Calculated properties

Q: What does HISS give for neutral antisite C on the N sublattice (C_N) (next to 6 Ta) in V₂Ta₃CN₄ in P6̄m2 (40-atom simulation cell)?
A: The density of states within about 0.4 eV of the Fermi level is 0.337 states/eV per atom.

Q: What does DFT (r2SCAN) give for a Zr-on-Y substitution (Zr_Y) in IrScY in P31m (1-in-9 replacement)?
A: The density of states within about 0.4 eV of the Fermi level is 0.950 states/eV per atom.